α-aluminum(III) oxide, defect pair of chlorine substituting for oxygen and germanium substituting for aluminum (Cl_{O}–Ge_{Al}), charge +1, spin 1/2, about C1 symmetry, nucleus: Cl with 3 Al at 2.12 to 2.25 Å and 1 Ge at 2.38 Å, part of the defect, 2.38 Å from the atom with the most spin
functional: PBEsol on HSE06 geometries
remark: this charge is never the stable one
C_Q(³⁵Cl): 13.2 MHz
spin-up minus spin-down electron count in the atom's Voronoi cell: 0.068 electrons